DFT results

When chalcopyrite ZnSiAs2 is calculated with DFT (r2SCAN), the atomic volume is 21.5 Å^3/atom.
We ran PBEsol+SOC on yuanjiangite (AuSn) (+3% strain applied along the [1-100] axis) (remark: without LO-TO splitting) and found that its highest phonon wavenumber at q = 0 (without LO–TO splitting) is 168 cm⁻¹.
When Mg2Pd3Sb in P-3m1 is calculated with AM05+SOC, the electronic density of states near the Fermi level (within about 0.2 eV) is 0.356 states/eV per atom.
We ran r²SCAN+SOC on Zn3PBrI2 in Pm and found that its calculated bandgap is 2.33 eV.